DFT results

At the HSE level, gold at the hafnium position (Au(Hf)) in hafnium zirconate (HfZrO₄) (space group #4) (an ordered alloy) shows a closest gold–oxygen distance, charge state +1 of 1.97 angstrom, an Au displacement from the ideal lattice site, charge state +1 of 0.33 angstrom, a closest gold–oxygen distance, charge state 0 of 1.99 angstrom, an Au displacement from the ideal lattice site, charge state 0 of 0.30 angstrom, a closest gold–oxygen distance, charge state -1 of 1.98 angstrom and an Au displacement from the ideal lattice site, charge state -1 of 0.27 angstrom. At the HSE level, the gold interstitial (Auᵢ) in cubic dysprosium sesquioxide shows a closest gold–oxygen distance, charge state +4 of 2.03 angstrom, a closest gold–oxygen distance, charge state +3 of 2.03 angstrom, a closest gold–oxygen distance, charge state +1 of 1.99 angstrom and a closest gold–oxygen distance, charge state -1 of 2.40 angstrom.